Calculated properties

[r2SCAN with HSE06 band edges] ScW electrode on ZrO2 (remark: a learned potential made the glass; doubtful): Φ_Bp = 4.28 eV
[r2SCAN with hybrid band edges] DyGaO3/GaN gate stack (remark: a learned potential made the glass; 4f levels left out): valence band offset (GaN relative to DyGaO3) = 1.196 eV
[r2SCAN with hybrid band edges] Si0.9Ge0.1O2/4H-SiC gate stack (remark: a learned potential made the glass): valence band offset (4H-SiC relative to Si0.9Ge0.1O2) = 3.489 eV
[r2SCAN with HSE06 band edges] crystalline Mo3NbN4 on amorphous ZrO2 with 2 O/nm² between them (remark: a learned potential made the glass; doubtful): Φ_Bp = 3.864 eV
[r2SCAN with HSE06 band edges] crystalline Ni3Ti electrode on HfSiO4, with 7 O/nm² at the interface (remark: a learned potential made the glass; doubtful): Φ_Bp = 3.87 eV
[r2SCAN with HSE06 band edges] crystalline HfZr electrode on Al2O3 (remark: a learned potential made the glass; doubtful): Φ_Bp = 4.618 eV
[r2SCAN with HSE06 band edges] crystalline NbZrN2 electrode on HfO2, with 2 O/nm² at the interface (remark: a learned potential made the glass; doubtful): Φ_Bp = 3.727 eV
[r2SCAN with HSE06 band edges] largely disordered Mo3La electrode on ZrO2, with 7 O/nm² at the interface (remark: a learned potential made the glass; doubtful): Φ_Bp = 4.282 eV
[r2SCAN with hybrid band edges] Sc0.6Ga0.4O1.5/4H-SiC gate stack (remark: a learned potential made the glass): valence band offset (4H-SiC relative to Sc0.6Ga0.4O1.5) = 2.172 eV
[r2SCAN with HSE06 band edges] crystalline MoN electrode on HfO2, with 2 O/nm² at the interface (remark: a learned potential made the glass; doubtful): Φ_Bp = 3.573 eV
[r2SCAN with HSE06 band edges] crystalline AlHf electrode on HfSiO4, with 4.5 O/nm² at the interface (remark: a learned potential made the glass; doubtful): Φ_Bp = 4.829 eV
[r2SCAN with HSE06 band edges] Zr3Fe electrode on ZrO2 (remark: a learned potential made the glass; doubtful): Φ_Bp = 4.229 eV